HISS+SOC predicts that tetragonal Ga2AlBP4 in I-42m has a computed bandgap of 2.10 eV. PET-OMat-S (machine-learned potential) predicts that wurtzite AlP in P6_3mc (ε_biax = -0.8% in the (0001) plane) has a κ_l,avg (300 K) of 80.08 W/m·K, an in-plane (⊥ c) lattice thermal conductivity at 300 K of 80.89 W/m·K, a phonon thermal conductivity along the c-axis at 300 K of 78.45 W/m·K and an isotopically pure lattice thermal conductivity κ_pure at 300 K, averaged over x, y and z of 80.08 W/m·K. Experimentally, unstrained AlP (F-43m) has a thermal conductivity of 0.9 W/(cm K) (300 K). Experimentally, unstrained AlP (sphalerite, F-43m) has a thermal conductivity of 92 W/(m K) (300 K). DFT (PBEsol) predicts that tetragonal Mg2YPd2 in I4/mmm (with the lattice vectors of Mg2YNi2) has a lowest Γ-point phonon frequency excluding acoustic modes (imaginary reported as negative) of 104.7 cm⁻¹. PET-MAD-S 1.6 (machine-learned potential) gives LaPdSi in P-6m2 (-2.4% uniaxial strain along [1-100]) a lowest Γ-point phonon frequency excluding acoustic modes (imaginary reported as negative) of 100.4 cm⁻¹.